Computed values

According to PBE+D3(BJ), neutral Se on the S site in Hf2 S1 Se2 Te1 in P3m1, no. 156 (24-atom cell) has a density of states within about 0.4 eV of the Fermi level of 0.466 states/eV per atom.
At the PBEsol level, a neutral Ga-site vacancy in Ga1 In1 P1 Sb1 in R3m, no. 160 (28-atom cell) shows a density of states within about 0.4 eV of the Fermi level of 0.174 states/eV per atom.
According to r2SCAN, ordered Ta₀.₅Nb₀.₅P in Imm2, no. 44 has a density of states within about 0.4 eV of the Fermi level of 0.211 states/eV per atom.
According to LDA, a substitutional Pt impurity at the Ni site in Cu3 Ni2 in R3̄m, no. 166 (7.14% Pt) has a density of states within about 0.4 eV of the Fermi level of 0.836 states/eV per atom.
At the r2SCAN level, Ag3PtAu2 in C2 shows a density of states within about 0.4 eV of the Fermi level of 0.290 states/eV per atom and an energy of mixing from Ag2Au and Pt2Au in the C2/c structure of -24.29 meV/atom.
According to PBE, a neutral B-site vacancy (site 3 of 4) in B8 Cr1 W1 in C2/m, no. 12 (30-atom cell) has a density of states within about 0.4 eV of the Fermi level of 0.255 states/eV per atom.
According to r²SCAN+SOC, a neutral Mo vacancy in WMoN2 in Pmc21 (32-atom cell) has a density of states within about 0.4 eV of the Fermi level of 0.359 states/eV per atom.
According to optB86b-vdW, Ag substituting for Zn in LiZn3 in P63/mmc (16.7% Ag) has a density of states within about 0.4 eV of the Fermi level of 0.271 states/eV per atom.
According to PBEsol, a substitutional vanadium impurity at the Nb site in Mo1 Nb1 S4 in P6̄m2, no. 187 (1 in 4) has a density of states within about 0.4 eV of the Fermi level of 0.374 states/eV per atom, a net spin moment of the cell of 0.000 μB and a largest spin moment on one atom of 0.000 μB.
According to rev-vdW-DF2, a substitutional Br impurity at the Te site in 1T-CrTe₂ in P3̄m1, no. 164 (1 in 18) has a density of states within about 0.4 eV of the Fermi level of 0.496 states/eV per atom, a spin polarisation near the Fermi level of 47.49 %, a net spin moment of the cell of 22.26 μB and a largest spin moment on one atom of 2.800 μB.
According to RPBE, fcc Cu has a density of states within about 0.4 eV of the Fermi level of 0.333 states/eV per atom.
According to r2SCAN, Ta3W2C5 in Immm has a density of states within about 0.4 eV of the Fermi level of 0.376 states/eV per atom.
According to TPSS, Hf2Ti2CN in Pm has a density of states within about 0.4 eV of the Fermi level of 0.552 states/eV per atom.
According to RPBE, Pd1 Se2 in Pa3̄, no. 205 has a density of states within about 0.4 eV of the Fermi level of 0.555 states/eV per atom.
According to PBE, Al2 As1 Ga2 N3 in P3m1, no. 156 (remark: doubtful) has a density of states within about 0.4 eV of the Fermi level of 0.172 states/eV per atom.
According to revPBE, a substitutional Cd impurity at the Al site (next to 2 Cu and 5 Pt) in Al4 Cu1 Pt3 in R3, no. 146 (6.25% Cd) has a density of states within about 0.4 eV of the Fermi level of 0.179 states/eV per atom.
At the PBEsol level, a nanosheet of S2 Ta1 (remark: doubtful) shows a density of states within about 0.4 eV of the Fermi level of 0.605 states/eV per atom.
At the PBEsol level, a substitutional Ni impurity at the Co site (site 2 of 4) in Al1 Co8 Nb1 Ti2 in Pmm2, no. 25 (1 in 16) shows a density of states within about 0.4 eV of the Fermi level of 1.316 states/eV per atom, a net spin moment of the cell of 0.015 μB and a largest spin moment on one atom of 0.002 μB.
According to PBE, a substitutional Br impurity at the Te site (next to 3 Pt) in Pd1 Pt1 Te4 in P3̄m1, no. 164 (1 in 16) has a density of states within about 0.4 eV of the Fermi level of 0.451 states/eV per atom.
At the PBE level, ordered W₀.₅Mo₀.₅Al₅ in P312, no. 149 shows a density of states within about 0.4 eV of the Fermi level of 0.188 states/eV per atom.
According to GFN1-xTB (tight binding), SnSi3Ge4 in P3m1 has a density of states within about 0.4 eV of the Fermi level of 0.122 states/eV per atom.
According to r2SCAN, Cu2 F1 N1 in P4̄m2, no. 115 has a density of states within about 0.4 eV of the Fermi level of 0.356 states/eV per atom.
At the LDA level, Pt in Fm-3m shows a density of states within about 0.4 eV of the Fermi level of 1.552 states/eV per atom.
According to PBEsol, C3 Hf2 Ti1 in P2/m, no. 10 has a density of states within about 0.4 eV of the Fermi level of 0.151 states/eV per atom.
At the PBE level, Cd substituting for Ga in GaAlNAs in P3m1 (1 in 9) shows a density of states within about 0.4 eV of the Fermi level of 0.143 states/eV per atom.
At the PBE level, Co1 Sc1 Si1 in Pnma, no. 62 shows a density of states within about 0.4 eV of the Fermi level of 0.549 states/eV per atom.
At the rSCAN level, As1 Ga4 N2 P1 in P3m1, no. 156 shows a density of states within about 0.4 eV of the Fermi level of 0.072 states/eV per atom.
According to LDA, Mo3 Se8 Ta1 in P6̄m2, no. 187 has a density of states within about 0.4 eV of the Fermi level of 0.201 states/eV per atom.
At the PBE level, a neutral Al-site vacancy (site 3 of 5) in Al4 Cu1 Ti1 in Cmmm, no. 65 (24-atom cell) shows a density of states within about 0.4 eV of the Fermi level of 0.438 states/eV per atom.
At the PBE level, Mo3 Ta1 in Fm3̄m, no. 225 shows a density of states within about 0.4 eV of the Fermi level of 0.514 states/eV per atom, a shear modulus (Hill average) of 107.3 GPa, a Young's modulus (Hill average) of 281.1 GPa, an energy of mixing from Mo and Ta in the Im-3m structure of -113.9 meV/atom, a Poisson's ratio (Hill average) of 0.309 and a longitudinal speed of sound in a polycrystal of 5.705 km/s.
According to PBE+D3(BJ), TaNb3S4Se4 in P3m1 (remark: doubtful) has a density of states within about 0.4 eV of the Fermi level of 0.677 states/eV per atom.
According to PBE+D3(BJ), NbWMo2S8 in P1 (remark: doubtful) has a density of states within about 0.4 eV of the Fermi level of 0.234 states/eV per atom.